We ran LDA on VTiCrN$_{3}$ in P$\bar{3}$m1, trigonal (with the lattice vectors of CrTiNbN$_{3}$) and found that its total magnetic moment per atom is 0.33 Bohr magnetons per atom.
We ran PET-OMat-S (machine-learned potential) on Pt$_{2}$ThGe$_{2}$ in P4/nmm, tetragonal ((001) in-plane biaxial strain of +2%) and found that its elastic strain energy is 5.173 meV atom⁻¹ and its direction-averaged in-plane stress σ$_{ip}$ (positive for tension) is 2.018 GPa.
When Sn$_{2}$Si$_{4}$C$_{3}$Ge$_{3}$ in Cm, monoclinic ((010) in-plane biaxial strain of +2.4%) is calculated with r²SCAN, the lattice parameter along the a axis is 19.56 Å, the unit-cell parameter b is 3.524 Å, the lattice parameter c is 6.165 Å, the crystal density is 4.719 g/cm3, the avg. NN distance r$_{NN}$ is 2.109 Å and the minimum distance from C to its nearest neighbors is 1.925 Å.
When beta-zinc metaphosphate (-1% [100] uniaxial strain) is calculated with GGA-PBEsol, the longest center-to-vertex distance in the O coordination polyhedron is 1.615 Å and the average Poisson strain is 0.199 %.
When Mg$_{2}$SiGeN$_{4}$ in Pc, monoclinic (+1.5% (010) biaxial strain, out-of-plane dimension fixed) is calculated with PBEsol+D3(BJ), the theoretical energy gap is 3.19 eV.
We ran rev-vdW-DF2 on Al$_{4}$YLa in F$\bar{4}$3m, cubic and found that its near-Fermi-level density of states (DOS, window half-width ≈ 0.2 eV) is 0.660 states/eV per atom.
We ran LDA on ordered Ga$_{0.5}$Al$_{0.5}$N in P3m1, trigonal (-1% [0001] uniaxial strain) and found that its theoretical E$_{g}$^dir is 3.170 eV.
We ran GFN1-xTB (tight binding) on ordered Ge$_{0.3}$Si$_{0.7}$ in Cm, monoclinic (remark: doubtful) and found that its m$_{e}$* is 0.35 m₀.
We ran GGA-PBEsol on Ti$_{2}$ZrPb$_{3}$O$_{9}$ in P4mm, tetragonal ((001) in-plane biaxial strain of -3%) and found that its out-of-plane strain normal to (001) is 8.525 %.
We ran EAM (force field) on MoTi in Cmmm, orthorhombic (shear strain of +1.2% between the [100] and [010] directions) (remark: doubtful: it relaxed to a cell whose proportions differ from the given one's by over 8%) and found that its minimum optical phonon frequency ω$_{min}$ at the Γ point (imaginary modes negative) is 115.0 cm^-1.
We ran PBE+D3 on AgLiClBr in P4/mmm, tetragonal ((100) in-plane biaxial strain of +1.2%) and found that its cell volume per atom is 21.5 Å3/atom.
When a two-dimensional structure of SnGeS$_{2}$Se$_{2}$ (+1% uniaxial strain along the shortest lattice vector) is calculated with r²SCAN, the ionization potential (IP) is 6.24 eV.